Computed values

With the study of adsorption in HSE06 (starting from r2SCAN+rVV10's structures), we obtain for the (001) surface of VO(PO4) (P4/n) a CO adsorption energy (HSE06) of -0.04 eV.